Relaxed structures from a DFT study of the reaction Cu(P(CH3)3)(Cp)* → Cu(cyclo[CCHCHCHCH])(P(CH3)3)* + H* on Al-terminated θ-CuAl2(001) precovered with 2.7 CH3CH(CH2)CH3 per nm²

They can include metastable forms and reference structures, such as a clean host or a free molecule. Learned potentials proposed many of the starting structures, and made any amorphous part.

A slab (Al80C20Cu30H45), relaxed in rev-vdW-DF2 with the first 60 atoms held:
175
Lattice="13.5152 0 0 0 13.5152 0 0 0 25" pbc="T T F"
Al 2.275 0.068 6
Al 5.474 0.428 6
Al 13.447 2.275 6
Al 3.131 2.635 6
Al 7.681 2.771 6
Al 10.88 3.131 6
Al 5.338 4.978 6
Al 8.537 5.338 6
Al 13.087 5.474 6
Al 2.771 5.834 6
Al 10.744 7.681 6
Al 0.428 8.041 6
Al 4.978 8.177 6
Al 8.177 8.537 6
Al 2.635 10.384 6
Al 5.834 10.744 6
Al 10.384 10.88 6
Al 0.068 11.24 6
Al 8.041 13.087 6
Al 11.24 13.447 6
Cu 0 0 7.218
Cu 9.461 1.352 7.218
Cu 5.406 2.703 7.218
Cu 1.352 4.055 7.218
Cu 10.812 5.406 7.218
Cu 6.758 6.758 7.218
Cu 2.703 8.109 7.218
Cu 12.164 9.461 7.218
Cu 8.109 10.812 7.218
Cu 4.055 12.164 7.218
Al 3.987 0.924 8.435
Al 7.186 1.284 8.435
Al 11.736 1.419 8.435
Al 1.419 1.779 8.435
Al 9.393 3.627 8.435
Al 12.591 3.987 8.435
Al 3.627 4.122 8.435
Al 6.826 4.482 8.435
Al 1.284 6.33 8.435
Al 4.482 6.69 8.435
Al 9.033 6.826 8.435
Al 12.232 7.186 8.435
Al 6.69 9.033 8.435
Al 9.889 9.393 8.435
Al 0.924 9.529 8.435
Al 4.122 9.889 8.435
Al 12.096 11.736 8.435
Al 1.779 12.096 8.435
Al 6.33 12.232 8.435
Al 9.529 12.591 8.435
Cu 0 0 9.653
Cu 9.461 1.352 9.653
Cu 5.406 2.703 9.653
Cu 1.352 4.055 9.653
Cu 10.812 5.406 9.653
Cu 6.758 6.758 9.653
Cu 2.703 8.109 9.653
Cu 12.164 9.461 9.653
Cu 8.109 10.812 9.653
Cu 4.055 12.164 9.653
Al 2.8 5.845 10.744
Al 2.259 0.078 10.844
Al 5.472 0.432 10.816
Al 13.417 2.289 10.848
Al 7.714 2.841 10.776
Al 5.324 5.01 10.755
Al 13.091 5.461 10.836
Al 10.704 7.662 10.759
Al 8.175 8.509 10.756
Al 2.6 10.384 10.762
Al 5.813 10.679 10.788
Al 10.392 10.879 10.835
Al 0.091 11.219 10.754
Al 8.008 13.101 10.789
Al 11.255 13.462 10.829
Al 3.121 2.65 10.863
Al 10.937 3.106 10.853
Al 8.576 5.417 10.917
Al 0.441 8.058 10.872
Al 4.951 8.106 10.915
Cu 13.499 0.006 12.138
Cu 9.505 1.322 12.131
Cu 5.38 2.724 12.123
Cu 1.363 4.058 12.129
Cu 12.129 9.422 12.121
Cu 8.11 10.783 12.11
Cu 4.035 12.183 12.116
Cu 10.846 5.348 12.189
Cu 6.737 6.757 12.178
Cu 2.685 8.181 12.163
Al 9.323 3.583 13.041
Al 3.757 4.492 12.975
Al 6.841 4.456 13.027
Al 12.286 7.176 13.012
Al 9.729 9.019 12.976
Al 4.181 9.935 13.032
Al 1.695 11.808 12.973
Al 9.56 12.496 13.024
Al 3.936 0.946 13.103
Al 7.179 1.275 13.063
Al 1.453 1.758 13.08
Al 1.373 6.367 13.058
Al 6.681 9.051 13.069
Al 12.108 11.653 13.051
Al 6.343 12.278 13.056
Al 11.576 0.833 13.514
Al 12.879 4.53 13.548
Al 8.898 6.447 13.617
Al 4.539 7.071 13.621
Al 0.723 9.3 13.58
H 2.015 3.651 15.171
H 11.471 9.263 15.242
H 13.406 12.678 15.426
C 11.415 1.157 15.491
H 3.969 9.869 15.522
H 11.001 2.175 15.62
H 6.973 4.382 15.559
C 12.869 4.483 15.562
C 9.018 6.261 15.628
C 4.672 7.183 15.637
C 0.763 9.156 15.594
H 9.517 4.154 15.713
H 10.599 0.474 15.805
H 12.055 5.191 15.81
H 9.995 6.741 15.838
H 1.7 8.607 15.807
H 6.223 8.691 15.772
H 12.527 3.504 15.926
H 0.997 5.853 15.901
H 5.215 6.25 15.879
H 0.957 10.197 15.925
H 13.459 1.58 16.037
H 3.644 7.034 16.028
H 8.26 6.944 16.059
C 1.764 3.876 16.22
H 13.008 7.511 16.168
C 0.628 4.894 16.328
C 8.963 4.896 16.335
C 11.815 9.287 16.289
C 12.625 0.957 16.414
C 5.336 8.366 16.363
C 13.11 13.024 16.431
C 7.535 4.38 16.511
C 13.154 8.569 16.461
C 4.399 9.564 16.495
H 11.9 10.344 16.587
H 1.488 2.927 16.71
H 2.677 4.251 16.709
H 12.311 12.36 16.796
H 7.523 3.348 16.896
H 11.031 8.824 16.911
H 4.917 10.441 16.914
H 0.466 12.899 17.094
H 6.978 5.015 17.217
H 3.548 9.319 17.151
H 10.704 5.258 17.613
C 9.656 4.94 17.704
H 6.584 7.158 17.696
C 12.299 1.405 17.845
C 0.314 5.134 17.811
C 5.844 7.968 17.756
H 11.94 2.445 17.872
H 13.025 5.871 17.942
C 0.052 8.608 17.94
H 0.994 8.066 18.11
H 9.64 3.953 18.195
H 11.505 0.767 18.267
H 13.506 4.194 18.286
H 6.316 8.822 18.269
H 0.203 9.654 18.256
H 1.202 5.497 18.353
H 9.142 5.657 18.367
H 5.007 7.616 18.381
H 13.18 1.328 18.503
H 12.796 8.168 18.592
